Task: estimate the transition-state theory on HSE06-D3(BJ)//r2SCAN+rVV10 result for (cyclopentadienyl)tris(dimethylamido)hafnium adsorbed on a full inhibitor layer of HCOOH (bound by HCOOH + OH* → CHO2* + H2O; 4.1 per nm²) on a-SiO2 (4.1 OH/nm²) (cell footprint 1.45 nm²) (remark: not checked against measurements; one patch of a glass that a learned potential made; the slab has a lower form; with estimated vibrations).
Answer: log10 of the rate coefficient for molecular desorption in s⁻¹ at 150 °C 12.2